Simulation summary

We ran optB88-vdW//rev-vdW-DF2 on the dissociation step *CCHCHCHCH(C)O → *CHCHCHC + *CCHO on the (10-11) facet of Ru (remark: the same calculation in rev-vdW-DF2 missed its lab check) and found that its activation barrier from the adsorbed reactant is 0.43 eV.
When Al(CH3)Br2(a) → Al(CH3)Br(a) + Br(a) on the Mo(111) facet is calculated with r2SCAN+rVV10//rev-vdW-DF2 (remark: the same calculation in rev-vdW-DF2 missed its lab check), the activation barrier from the adsorbed reactant is 0.23 eV and the energy of the transition state relative to the gas-phase reactant is -3.98 eV.
When cyclo[C(CHC)CHCHCHCH]_ad → CHCHCHCHCCHC_ad on the (111) surface of Rh is calculated with rev-vdW-DF2 (remark: this method missed its lab check), the activation barrier from the adsorbed reactant is 1.13 eV.
We ran RPBE//rev-vdW-DF2 on IrH(CO)2(a) → Ir(CO)2(a) + H(a) on the Ir(111) facet and found that its activation barrier from the adsorbed reactant is 0.31 eV.